| compound | space group | case | functional | remark | result |
|---|---|---|---|---|---|
| zinc-blende GaAs | F-43m | N on As's site next to a vacancy of As, charge +3, atom: N with 4 Ga at 1.97 to 2.12 Å, part of the defect | DFT (r2SCAN) | - | ground-state q$_{Bader}$(N) -1.34 e |
| single W adatom on W(110) with a 3:1 W:Ag mixed surface layer | - | - | r²SCAN+rVV10 | the added element's arrangement is assumed | energy change upon incorporation by exchange with a surface atom -2.466 eV |